DFT results

compound; system; method; remark; typical distance from Hf to the nearest Hf [Å]; typical distance from Hf to the nearest Al [Å]; typical distance from Al to the nearest Al [Å]
a-Al3Hf; liquid-quenched; DFT-PBEsol; a learned potential made the glass; 3.16; 2.79; 2.62